DFT results

compound; space group; system; theory; remark; result
α-Al₂O₃ with a hydroxylated (0001) facet carrying terminal OH at 5.1 nm⁻² and bridged OH at 5.1 nm⁻²; -; "N atom (in C4H13N2Si; bonded to 2 C and Si; accepting an H bond from O) of the adsorbed product of the step O-H* + SiH(NMe2)3 → O-SiH(NMe2)2* + HNMe2, coverage 0.73 per nm²"; PBEsol ΔSCF on r²SCAN+rVV10 geometries; "not checked against measurements; the product may have lower forms"; N 1s core-level shift relative to N bonded to 2 C and Si in gas-phase SiH(NMe2)3 0.13 eV
phosphosilicate glass (PSG) with P:Si = 1:8 (Si₃₂P₄O₇₄ model); -; reaction Si-O + CH3OH → Si-OCH3 + H-O of one molecule with one Si-O bond, at one 1.62 Å bond picked as typical, with the attacked Si bonded to 4 O, and the leaving O to 2 Si at an angle of 131° to the bond; r²SCAN on r²SCAN+rVV10 geometries; "the same calculation in r2SCAN+rVV10 missed its lab check on reaction energies; the glass is a bond-switching model"; E(product) − E(empty glass) − E(free molecule) 0.94 eV
amorphous Ga-Zn oxide (Ga:Zn = 1:1); -; Ga atom (bonded to 4 O at 1.81 to 1.90 Å) (the lower in coupling of 2 such), defect-free, quenched sample 4; r²SCAN with semicore states; "such values missed their lab check; a learned potential made the glass"; C_Q(⁷¹Ga) 16.4 MHz
wet-etch step in which HF₂⁻ breaks the Ge-Ge bond of Ge(OH)-Ge at a corner of a ten-atom germanium cluster terminated by H (cluster model of the (111) Ge face), in aqueous solution; -; 3 further explicit waters, etchant at 1 mol/L, associative path; ωB97M-V/C-PCM//B3LYP-D4; "this method missed its lab check; ωB97M-V's barriers for Ge and SiGe are far above those from measured etch rates"; "overall free-energy barrier ΔG‡ (25 °C, largest climb from the reactants or any earlier minimum) 142.3 kJ mol⁻¹; decadic logarithm of the Eyring–Polanyi rate per bond in s⁻¹ at 25 °C with etchant at 1 mol dm⁻³ -12.1"
antiferrodistortive SrTiO₃; -; F replacing O complexed with Al replacing Ti, charge +1, spin 1/2, on the O site with 4 Sr and 2 Ti at a mean 2.49 Å, about C1 symmetry, nucleus: F with 1 Al at 2.00 Å, 1 Ti at 2.20 Å and 2 Sr at 2.64 to 2.72 Å, part of the defect, 2.64 Å from the atom with the most spin; hybrid DFT (HSE06); "some of the distortion may be the host's own; in a test radical the isotropic part was over 25% off the all-electron value"; "principal fluorine-19 hyperfine coupling closest to zero -14.8 MHz; ¹⁹F hyperfine A-tensor eigenvalue with the second-largest absolute value -17.3 MHz; ¹⁹F hyperfine A-tensor eigenvalue with the largest absolute value -18.2 MHz; core-polarization contribution to the isotropic ¹⁹F hyperfine constant 1.36 MHz"
Ta₂C; P3̄m1; F diffusing interstitially, at the highest saddle for diffusion within the (001) plane, F next to 3 Ta and 1 C; DFT (r2SCAN); -; "q_Bader(F) -0.86 e; volume of the F atom's Bader basin 7.9 Å3"
the reaction Cu(P(CH3)3)(acac)* → Cu(P(CH3)3)* + acac* on Al-terminated θ-CuAl2(001) precovered with 21.9 Cu per nm²; -; 1.83 nm² cell, acac: acetylacetonate; optB88-vdW//rev-vdW-DF2; "the same calculation in rev-vdW-DF2 missed its lab check on clean surfaces' barriers; the saddle has no imaginary mode on a rigid slab; the surface itself rearranges; counts from the reactant's rearranged layer; the layer is metastable; the clean surface's value is doubtful"; change in apparent activation energy relative to the clean surface, both measured from the gas phase 1.24 eV
amorphous indium gallium zinc oxide with an atomic ratio of In:Ga:Zn = 2:1:1; -; "Zn atom (bonded to 4 O; 3.61 Å from the defect) at an O vacancy (charge +2; the missing O was bonded to 3 In and 1 Ga; nearest metals In at 2.2 Å, In at 2.3 Å, Ga at 2.4 Å, In at 2.5 Å and In at 3.3 Å)"; HSE06 on r²SCAN geometries; "such values missed their lab check; a learned potential made the glass; the sign means little, as η is near 1"; zinc-67 quadrupolar coupling C_Q -16.9 MHz
single Ti adatom on monolayer MoSe₂; -; -; transition-state theory on r²SCAN+rVV10; "this method missed its lab check on barriers; the program warned about an electronic state"; "hopping rate per path in the easiest direction at 25 °C 1.5e+06 s⁻¹; hopping rate per path in the easiest direction at 100 °C 3.6e+07 s⁻¹; hopping rate per path in the easiest direction at 250 °C 1.4e+09 s⁻¹; hopping rate per path in the easiest direction at 400 °C 1e+10 s⁻¹"
gaseous SbCl3(py)⁻; -; doublet, in loosely held pieces, anion of: trichloro(pyridine)antimony; ωB97X-D3(BJ); -; "Hirshfeld charge on Sb 0.24 e; lowest Hirshfeld partial charge on any Cl atom -0.44 e; most positive chlorine Hirshfeld atomic charge -0.24 e; Hirshfeld atomic spin population of antimony 0.79; Hirshfeld spin population on each Cl atom 0.06"
unfunctionalized AlN(101̄0); -; ordered monolayer of the thiol C11H25NS (R-SH → RS* + H*, R = 11-aminoundecyl, H* on a surface anion), 3.24 molecules per nm², 1 per cell; BEEF-vdW on rev-vdW-DF2 geometries; not checked against measurements; energy of reaction per attached molecule starting from the unfunctionalised substrate and the gas (negative if downhill) -3.54 eV
(101) surface of α-cristobalite SiO₂ with 4.9 Q³ silanols per nm²; -; "reaction O-Ta(NMe2)4* + H2O + H2O → O-Ta(NMe2)3(OH)* + HNMe2 + H2O (co-reactant's ligand exchange; following O-H* + Ta(NMe2)5 → O-Ta(NMe2)4* + HNMe2; the grafted Ta is bonded to one O of the surface), 1.63 nm² cell"; rev-vdW-DF2//r²SCAN+rVV10; "r2SCAN+rVV10 missed its lab check on barriers; a barrierless path may exist"; "activation energy from the adsorbed state 0.27 eV; ETS relative to the separated reactants -0.89 eV; Ea,rev (from adsorbed products) 0.73 eV; overall kinetic barrier (largest E_later − E_earlier over all pairs of states, counting desorption) 1.25 eV"
bare GaAs(110); -; "surface Ga atom (bonded to 3 As, and to O of the adsorbate; 0.4 Å below the adsorbate-free surface's top heavy atom; one of 3 alike) beside reacted N2O (split into N2 (with no bond to the surface) and O (on Ga)), coverage 0.74 per nm²"; PBEsol ΔSCF on r²SCAN+rVV10 geometries; "its lab check passed, but had no case like this; its calibration, in a metal, may not carry over; other products may be lower"; Ga 2p3/2 core-level binding energy (CLBE, from the surface's pre-adsorption vacuum level, aligned to one measured peak) 1121.67 eV
otherwise clean Si(001)-2×1, with its top layer of Ge; -; "reaction CH2* → CH* + H* (decomposition of an adsorbed fragment; the group's H moves to a surface Ge atom that is two bonds from its site) bridging the two atoms of one dimer (Ge and Ge), 2.36 nm² cell"; HSE06-D3(BJ)//r²SCAN+rVV10; its k-points omit Γ, so the gap may be too wide; "calculated gap between the highest occupied and lowest unoccupied levels of the unreacted thin slab (surface states included) 1.03 eV; highest occupied level of the slab relative to the vacuum level before the reaction -5.13 eV; lowest unoccupied orbital energy of the unreacted slab on the vacuum scale -4.10 eV; calculated transition-state bandgap of the thin slab with surface states included 0.89 eV; calculated thin-slab band gap including surface states with the products adsorbed 1.07 eV"
amorphous indium gallium zinc oxide with an atomic ratio of In:Ga:Zn = 10:1:1; -; O atom (neighbours Zn at 1.91 Å (which has 4 O), In at 2.13 Å (6 O), In at 2.21 Å (5 O), In at 2.50 Å (6 O)), defect-free, quenched sample 7, 1 eV broadening, energy scale calibrated to ZnO's measured peak; r²SCAN with a full core hole; "not checked against measurements; a learned potential made the glass"; "O K-edge XAS peak cross-section (1st of 2 peaks) 0.87 Mb; O K-edge absorption cross section at the 2nd of 2 peaks 0.75 Mb"
(110)-oriented GaSb with a clean surface; -; "etch step (*Sb)2GaF → the surface without it + GaF(g) (GaF leaving; once the site has reacted with 1 HF), 1.58 nm² cell"; HSE06-D3(BJ)//r²SCAN+rVV10; not checked against measurements; "reaction energy to the separated products 1.76 eV; desorption energy of the volatile product 1.18 eV"